Rb3TiBr6 (P21/c) by r²SCAN+U+rVV10 → Ti–Br nearest-neighbor distance 2.59 Å, Rb–Br nearest-neighbor distance 3.27 Å